Calculated properties

Task: estimate the vdW-DF-C09 result for BN (P-6m2).
Answer: incompressibility 159 GPa
As measured, BN (zincblende, F-43m) has a bulk modulus of 382 GPa (angle-dispersive XRD).